r2SCAN shifted to the HSE06 gap predicts that cubic barium hafnium titanium sulfide Ba$_{2}$HfTiS$_{6}$ (space group Fm$\bar{3}$m) has a 589 nm absorption coefficient due to k-conserving transitions of 23 per μm and an ideal solar cell efficiency η (thickness L = 0.5 μm, direct absorption) of 19.0 %.
r2SCAN shifted to the HSE06 gap predicts that TiTcPtAl (space group F-43m) has a 589 nm absorption coefficient due to k-conserving transitions of 42 per μm and an ideal solar cell efficiency η (thickness L = 0.5 μm, direct absorption) of 24.2 %.